Calculated properties

Al$_5$Bi$_3$Se$_3$ [Pmm2]
functional: PBEsol
G$_H$: 15.75 GPa
VRH Young's modulus: 40.13 GPa
maximum phonon frequency at Γ (simulation cell): 398.2 cm⁻¹
VRH Poisson's ratio: 0.274
v$_L$ (polycrystal): 3.157 km/s
transverse elastic wave velocity in the polycrystal: 1.762 km/s

NbRuC [P3m1]
functional: HSE06
calculated bandgap: 0.00 eV

SrZnHgAl$_2$ [Cmcm]
functional: PBEsol
mean atomic volume: 21.4 Å3/atom

KYRuH$_6$ [F-43m]
functional: HSE06
average electron effective mass: 0.77 m₀

LaEr$_2$Ga [P4/mmm]
functional: r2SCAN
average v$_F$: 1.571 10⁵ m/s
spin polarisation in the vicinity of the Fermi level: -57.51 %
maximum local spin moment: 2.828 μ_B

LiSn$_2$I$_5$ [C2], +2% axial strain in the [100] direction
functional: r2SCAN
average ε$_∞$: 6.749
zero-frequency electronic refractive index (directional average): 2.598

TiGe2 [P6222]
functional: r2SCAN
lattice constant a: 4.913 Å
c: 6.793 Å
ρ: 6.775 g cm⁻³
average nearest-neighbor distance: 2.670 Å
measured: TiGe2 (TiSi2 type, Fddd): density = 6.69 g/cm³ (X-ray)

Hf$_2$SnPtSe$_8$ [P2/m], -1.2% axial strain in the [100] direction
functional: r2SCAN+rVV10
calculated bandgap: 0.00 eV

BaPd2As2 [P4/mmm]
functional: WC
D(E) averaged from about 0.2 eV below to about 0.2 eV above E$_F$: 0.471 states/eV per atom

NiV [Pm-3m]
functional: r2SCAN
remark: without LO-TO splitting
highest phonon wavenumber at q = 0 (without LO–TO splitting): 242 cm⁻¹

Cu$_3$Al$_5$ [Fmm2], same cell size and shape as Ag$_3$Al$_5$
functional: r2SCAN
average nearest-neighbor distance: 2.715 Å
mean Cu-site bond distance (CN = 12): 2.833 Å

Zr2RuIn [P4/mmm]
functional: PBEsol
D(E) averaged from about 0.2 eV below to about 0.2 eV above E$_F$: 0.800 states/eV per atom
average v$_F$: 2.676 10⁵ m/s

BaNi$_2$Si$_2$N [I4/mmm]
functional: MACE-MPA-0 (machine-learned potential)
G$_H$: 52.78 GPa
VRH Young's modulus: 133.8 GPa
elastic stiffness constant C$_{11}$: 159.5 GPa
elastic stiffness constant C$_{12}$: 49.73 GPa
elastic stiffness constant C$_{13}$: 67.49 GPa
elastic stiffness constant C$_{33}$: 180.0 GPa

Sr8RuIr3 [Pm-3m], +2% uniaxial strain along [111]
functional: rVV10
D(E) averaged from about 0.4 eV below to about 0.4 eV above E$_F$: 0.789 states/eV per atom
E$_{strained}$ − E$_{unstrained}$: 0.754 meV/atom
σ$_{uniaxial}$ (tensile > 0): 0.410 GPa

LuAgSn [P6$_3$mc]
functional: WC
remark: doubtful: it includes the strain energy of another functional's geometry
enthalpy of formation: -0.56 eV/atom

HfNbTi$_2$C$_4$ [Pmm2]
functional: PET-OMAD-S (machine-learned potential)
G$_H$: 163.2 GPa
VRH Young's modulus: 402.5 GPa
VRH Poisson's ratio: 0.233
v$_L$ (polycrystal): 7.662 km/s
transverse elastic wave velocity in the polycrystal: 4.520 km/s
Debye temperature (elastic): 674.8 K

CuPN$_2$ [I-42d]
functional: GAM
mean atomic volume: 10.0 Å3/atom

kawazulite (Bi$_2$Te$_2$Se), -3% axial strain in the [1-100] direction
functional: PET-OMat-S+D3(BJ) (machine-learned potential)
lowest q = 0 optical phonon frequency ν$_{opt}$ (minus sign if imaginary): 37.93 cm⁻¹

RbAu$_3$Si [R3m], ε$_{biax}$ = +1% in the (11-20) plane
functional: HSE06
lowest q = 0 optical phonon frequency ν$_{opt}$ (minus sign if imaginary): 43.26 cm⁻¹

RuNi$_2$Cu [P-6m2], ε$_{biax}$ = -0.5% in the (11-20) plane
functional: PBEsol
mean atomic volume: 11.5 Å3/atom

TiTaAlC [P-6m2]
functional: LDA+SOC
remark: doubtful: it includes the strain energy of another functional's geometry
energy per atom referenced to the P63mc structure: 0.87 meV/atom

ordered Zn$_{0.25}$Hg$_{0.75}$S$_{0.5}$Te$_{0.5}$ [R3m]
functional: Stillinger-Weber (force field)
mean atomic volume: 27.8 Å3/atom

MnFe$_2$In [Fm-3m]
functional: HSE03
D(E) averaged from about 0.2 eV below to about 0.2 eV above E$_F$: 0.478 states/eV per atom
spin polarisation in the vicinity of the Fermi level: -25.21 %
maximum local spin moment: 4.077 μ_B

HfSnS$_4$ [P-3m1]
functional: PET-OMAD-S+D3(BJ) (machine-learned potential)
direction-averaged lattice contribution to the thermal conductivity at 300 K: 9.646 W/m·K
κ$_{lat}$ ⊥ c at 300 K: 13.48 W/m·K
c-axis lattice thermal conductivity at 300 K: 1.975 W/m·K
isotopically pure lattice thermal conductivity κ$_{pure}$ at 300 K, averaged over x, y and z: 9.877 W/m·K

WRh2 [Immm], on the lattice of WCo2
functional: WC
calculated bandgap: 0.00 eV

Ca$_3$Ag [P-6m2]
functional: MACE-MPA-0 (machine-learned potential)
compression modulus: 21 GPa

TbAgTe$_2$ [P-42$_1$m]
functional: r2SCAN
remark: doubtful: it includes the strain energy of another functional's geometry
enthalpy of formation: -1.06 eV/atom

BaSrZnGe [R3m]
functional: PBEsol
elastic stiffness constant C$_{13}$: 7.06 GPa
elastic stiffness constant C$_{33}$: 37.38 GPa
elastic stiffness constant C$_{44}$: 5.82 GPa
VRH Poisson's ratio: 0.255
v$_L$ (polycrystal): 3.155 km/s
transverse elastic wave velocity in the polycrystal: 1.809 km/s

Hf$_4$GaSnN$_2$ [P-6m2]
functional: WC
remark: doubtful: it includes the strain energy of another functional's geometry
enthalpy of formation: -1.17 eV/atom

K$_4$GaBr$_5$ [I4], ε$_{biax}$ = +3% in the (001) plane
functional: MN12-SX
calculated lowest direct band-gap energy E$_{dir}$: 4.258 eV

Be2CdZn2S5 [R3m]
functional: HSE06
calculated bandgap: 3.22 eV

ZnCdGa4O8 [C2/m], +3.6% shear strain between [001] and [010]
functional: PBEsol
E$_{strained}$ − E$_{unstrained}$: 2.167 meV/atom
shear stress: 1.776 GPa